{"compound": "Ag2NaTa3O9", "space_group": "P-3m1", "method": "MACE-MPA-0+D3(BJ) (machine-learned potential)", "incompressibility [GPa]": 199}